## Tl3TaSe4 (thallium tantalum selenide) (I-43m, No. 217)
HSE06 results
calculated bandgap: 2.98 eV

## Pt2LaSrP2 (P-3m1, No. 164)
rSCAN results
calculated bandgap: 0.00 eV